Computed values

## gaseous CuI2
PBE0-D3(BJ) results
remark: spin-orbit coupling is treated only roughly
Cu-I distance (centre to ligand): 2.361 Å
intrinsic atomic orbital charge on the central Cu: 0.69 e
Bader charge on the central Cu: 0.52 e

## InP (indium(III) phosphide) [No. 216], (111) coherent twin boundary, periodic rotation twins 34 Å apart, stretched equally by 2% along both in-plane directions
HSE06 on r²SCAN geometries results
remark: not checked against measurements
theoretical band gap without the fault: 1.043 eV